DFT results

CuPdIn (space group C2/m) / SG4 / E<sub>form</sub>: -0.29 eV atom⁻¹
VAlB (space group Cmcm) / optPBE-vdW / D(E) averaged from about 0.2 eV below to about 0.2 eV above E<sub>F</sub>: 0.643 states/eV per atom